Computed values

Within transition-state theory on optB88-vdW//r2SCAN+rVV10, the reaction [C2H4S2]H* + Ru(EtCp)2 → [C2H4S2]Ru(EtCp)* + EtCpH (Ru(EtCp)2 = bis(ethylcyclopentadienyl)ruthenium) at a full inhibitor layer of 1,2-ethanedithiol (bound by ethanedithiol → C2H5S2* + ½ H2; 6.1 per nm²) on clean Cu(111) (cell footprint 1.48 nm², gas pressure set to 10 Pa) (remark: not checked against measurements; with estimated vibrations) is found to have an Arrhenius parameter Ea for the rate constant from the adsorbed state at 250 °C of 1.42 eV, a decadic logarithm of the rate coefficient in s⁻¹ for reaction out of the adsorbed state at 250 °C of 0.2, a decadic logarithm of the reverse reaction rate constant, k in s⁻¹, at 250 °C of 1.6, an Arrhenius activation energy for desorption of the gaseous product at 250 °C of 1.58 eV, a log10 k_des (k_des in s⁻¹) for the gaseous product at 250 °C of 2.5 and a decadic logarithm of the reaction probability per incident molecule at 250 °C of -10.7. Within rev-vdW-DF2//r2SCAN+rVV10, the reaction SiMe2(nOct)(NMe2) → SiMe2(nOct)* + NMe2* (SiMe2(nOct)(NMe2) = (dimethylamino)dimethyl(octyl)silane) on amorphous HfO2 with 6.7 OH per nm² (2.39 nm² cell) (remark: r2SCAN+rVV10 missed its lab check on barriers; includes a rearrangement of the surface; one patch of a glass that a learned potential made) is found to have a surface reaction barrier starting from the adsorbed state of 1.54 eV. Within transition-state theory on HSE06-D3(BJ)//r2SCAN+rVV10, the reaction O-H* + TiBr4 → O-TiBr3* + HBr at a full inhibitor layer of (dimethylamino)trimethylsilane (bound by SiMe3(NMe2) + H* → SiC3H9* + C2H7N; 2.8 per nm²), less one molecule per cell, on non-crystalline SiO2 with 4.1 surface OH groups per square nanometer (cell footprint 1.45 nm², gas pressure set to 10 Pa) (remark: not checked against measurements; one patch of a glass that a learned potential made; the slab has a lower form; with estimated vibrations) is found to have an Arrhenius parameter Ea for the rate constant from the adsorbed state at 400 °C of 0.73 eV, a decadic logarithm of the rate coefficient in s⁻¹ for reaction out of the adsorbed state at 400 °C of 7.3, a decadic logarithm of the reverse reaction rate constant, k in s⁻¹, at 400 °C of 8.9, an Arrhenius activation energy for desorption of the gaseous product at 400 °C of 0.27 eV, a log10 k_des (k_des in s⁻¹) for the gaseous product at 400 °C of 13.0 and a decadic logarithm of the reaction probability per incident molecule at 400 °C of -5.1. MoCl5 adsorbed on a full inhibitor layer of 2,2,6,6-tetramethyl-3,5-heptanedione (enol) (bound by Hthd → C11H19O2* + ½ H2; 1.7 per nm²), less one molecule per cell, on bare TiN(100) (1.78 nm² cell) was studied in transition-state theory on optB88-vdW//r2SCAN+rVV10 (remark: not checked against measurements; its electronic state is in doubt; with estimated vibrations), where its activation energy of non-dissociative desorption at 400 °C (Arrhenius) equals 6.03 eV, its log10[k_des,mol (s⁻¹)] at 250 °C equals -38.8, its log10[k_des,mol (s⁻¹)] at 400 °C equals -25.9 and its log10[k_des,mol (s⁻¹)] at 550 °C equals -17.7.